With CCSD(T)//PBE0-D3(BJ), we obtain for the gas-phase reaction Ga(dmap) + H2O → Ga(OH) + Hdmap (dmap: 1-dimethylamino-2-propoxo) (remark: not checked against measurements; the saddle lies below the separated products; the reactants first form a complex; the barrier from the reactants' complex may be much higher) a ΔH‡ (298 K), one step, relative to separated reactants of -10.4 kJ mol⁻¹.
Calculations on the gas-phase reaction Ga(tBu)3 → GaH(tBu)2 + Me2C=CH2 with CCSD(T)//PBE0-D3(BJ) (remark: the same calculation in ωB97M-V missed its lab check) yield a ΔH^‡(298 K), single step of 143.9 kJ mol⁻¹.
Calculations on the reaction AlH(CH3)2(g) + SiH4(g) → Al(SiH3)(CH3)2(g) + H2(g) with PW6B95-D3(BJ)//ωB97X-D3(BJ) (remark: not checked against measurements) yield an activation enthalpy ΔH‡ at 298 K for the singlet pathway from isolated reactants of 93.0 kJ mol⁻¹.
With r2SCAN-D4//PBE0-D3(BJ), we obtain for the gas-phase reaction TaCl4(NHEt) → TaCl4(NH2) + C2H4 (remark: not checked against measurements) a ΔH^‡(298 K), single step of 268.5 kJ mol⁻¹.